BEEF-vdW run on Hf2TaAg (space group Ama2) (remark: doubtful: it includes the strain energy of another functional's geometry) finished: energy of mixing from Ta3Ag and Hf3Ag in the Pm-3n structure = -16.65 meV/atom